formula  space group  theory  formation energy referenced to the C2/m phases of K2AuI5 and K2AuBr5 [meV atom⁻¹]
K2AuI2Br3  P1  GGA-PBEsol  -1.161
K2AuIBr4  C2/m  GGA-PBEsol  2.797